Computed values

Na2LiN9 in C2/m was studied in r2SCAN meta-GGA, where its orientationally averaged effective hole mass (harmonic average) equals 2.195 m₀, its maximum zone-centre vibrational frequency of the computational cell equals 2199 cm⁻¹ and its ΔE_mix vs. R-3m NaN3 and R-3m LiN3 equals 6.369 meV/atom.
Ti2Cu3Ag in P-6m2 was studied in LDA (VWN) (remark: doubtful: it includes the strain energy of another functional's geometry), where its ΔE_mix vs. P6/mmm TiCu2 and P6/mmm TiAg2 equals 34.24 meV/atom.